DFT results

With WC, we obtain for Cs2KRbCa4Bi4 (I4mm) (remark: doubtful: it includes the strain energy of another functional's geometry) a ΔH_mix relative to CsRbCa2Bi2 (P4mm) and CsKCa2Bi2 (P4mm) of 0.064 meV atom⁻¹.